Simulation summary

amorphous 1:3:6 indium-gallium-zinc oxide, Ga atom (bonded to 4 O; 3.75 Å from the defect) at interstitial H (charge +1; as a hydroxyl; nearest metals Ga at 2.4 Å, Zn at 2.4 Å, Ga at 2.6 Å, In at 2.9 Å and Ga at 3.1 Å) by r²SCAN (remark: not checked against measurements; a learned potential made the glass; without the cell's charged background, about 0.2 eV higher per unit of positive charge; with the core hole its sign may differ) => Ga 1s binding energy shift in the initial-state approximation, relative to the Ga mean in the pristine film 0.45 eV, Ga 1s binding energy shift without final-state effects, relative to the same atom in the absence of the defect 0.08 eV
NH$_{2}$(a) → NH(a) + H(a) on HfN(100)-Hf/N by rev-vdW-DF2 (remark: the program warned about an electronic state) => N–H distance in the transition state, breaking bond 1.61 Å, magnitude of the imaginary frequency at the transition state in the rigid-slab approximation 1183 1/cm, net Bader charge on the adsorbate in the activated complex -1.07 e, ΔZPE‡ (forward) -0.22 eV
SiO$_{2}$/4H-SiC (polar faces), Si atom (bonded to 3 C at 1.84 to 1.86 Å; 2.1 Å from the defect's centre; 5.8 Å into the 4H-SiC from the interface at the Si face (0001) of 4H-SiC) at a C vacancy with 3 N in place of 3 Si beside it (charge +2; spin moment 1 μB; 3.7 Å into the 4H-SiC from the interface at the Si face (0001) of 4H-SiC) in a stack by HSE06 (remark: one small model of the interface; includes a wider rearrangement of the stack; atoms move off their sites) => IAO-derived net atomic charge q(Si) in the ground state 0.91 e
diamond (C), V$_{C}$-Ge$_{C}$, overall spin moment 1 μB when the defect charge is +1, 2 μB when it is 0 by DD-r²SCAN => charge-state transition level (+1/0) referenced to the VBM 0.44 eV, charge-state transition level (+1/0) under the CBM 5.15 eV